{"formula": "AlGa2Y6", "sg": "P-62m, No. 189", "xc": "HSE06", "calculated band gap E_g [eV]": 0.00}